Computed values

alpha-gallium nitride, Fe<sub>Ga</sub>–Zn<sub>Ga</sub> pair, charge 0, spin 2, about C1 symmetry, nucleus: Ga with 4 N at 1.94 to 1.97 Å, 3.21 Å from the atom with the most spin; HSE; ⁶⁹Ga quadrupole coupling constant: 9.08 MHz; η<sub>Q</sub>: 0.31; integrated spin magnetization in the atom's Voronoi volume: 0.011 electrons; s-projected spin magnetization within the atom's PAW sphere: 0.003 electrons; net p-electron spin within the atom's projector augmented-wave sphere: 0.007 electrons; atomic d spin population ρ<sub>d</sub> (PAW sphere): 0.002 electrons
beta-gallium oxide (C2/m, monoclinic), Zn<sub>Ga</sub>–Zr<sub>Ga</sub> pair, charge +1, spin 1/2, on the Ga site with 4 O at a mean 1.84 Å and the Ga site with 6 O at a mean 2.00 Å, about C1 symmetry, nucleus: Ga with 4 O at 1.83 to 1.87 Å, 3.19 Å from the atom with the most spin; DD-PBE0 on HSE06 geometries; ⁶⁹Ga quadrupole coupling constant: 19.4 MHz; integrated spin magnetization in the atom's Voronoi volume: -0.003 electrons